DFT results

CaAt₂ (P-3m1, No. 164) / MS1 / calculated direct band gap: 3.624 eV
Mg₃ZnSe₂Te₂ (R3m, No. 160) / MN12-SX / calculated direct band gap: 2.241 eV
RbK₂Cu₃P₂ (R-3m, No. 166) / HSE06 / calculated direct band gap: 2.071 eV / hole effective mass (harmonic mean over directions): 0.895 m0
Sr₄Ca₂SnGeTe₈ (C2/m, No. 12) / GLLB-SC / calculated direct band gap: 2.796 eV
C₂HgN₂ (I-42d, No. 122) / DSH / calculated direct band gap: 8.717 eV
CaLaAuSSe₂ (Cmcm, No. 63) / M08-SO / calculated direct band gap: 3.924 eV
chalcopyrite CuBSe₂ (I-42d, No. 122), under biaxial strain of -1.5% in the (001) plane / vdW-DF-cx / calculated direct band gap: 1.552 eV
C₇H₆ClNO₂ (P-1, No. 2), under an applied pressure of 4.5 GPa / LDA / calculated direct band gap: 3.166 eV
MgHg₂Zn₃Te₆ (P3m1, No. 156) / GW (G0W0@r2SCAN) / calculated direct band gap: 1.204 eV
BSe (R-3m, No. 166), under an applied pressure of 4 GPa / HSE06+D3 / calculated direct band gap: 3.841 eV / hole effective mass (harmonic mean over directions): 0.435 m0
2H-CuAlO₂ (P6₃/mmc, No. 194), [1-100]–[0001] shear strain: +4.5% / MN12-SX / calculated direct band gap: 4.060 eV
SrScAgTe3 (Cmcm) / PBE0-1/3 / calculated direct band gap: 2.379 eV
KTlCl₄ (I4₁/a, No. 88), under biaxial strain of +3% in the (100) plane / HSE12 / calculated direct band gap: 4.231 eV
Zn₂Pb₄I₁₁Br (Pm, No. 6) / rVV10 / calculated direct band gap: 1.538 eV
La2TiN2Se2 (I4/mmm) / r2SCAN / calculated direct band gap: 0.577 eV
RhSbS (Pmn2₁, No. 31) / HSE06 / calculated direct band gap: 1.566 eV